formula & system & theory & remark & silicon character of the conduction band edge [%] & CBM exchange splitting ΔE_ex (minority − majority) [eV] \\
\hline
Si-doped InAlP₂ (P4̅m2), 1.56% Si_P, 3.4×10²⁰ cm⁻³ & ordered alloy, neutral dopants in a periodic supercell, undoped r2SCAN lattice parameters, without SOC & LAK on r2SCAN geometries & not checked against measurements & 0.3 & 0.006 \\
heavily silicon-doped AlN (P63mc, 2.78% of the aluminum replaced, 1.3×10²¹ dopant atoms/cm³) & neutral-dopant supercell, cell held at the pristine r2SCAN lattice, mirror-only site symmetry, spin-orbit coupling omitted & TASK on r2SCAN geometries & not checked against measurements; another form is close in energy, and other methods may prefer it & 3.5 & -0.093 \\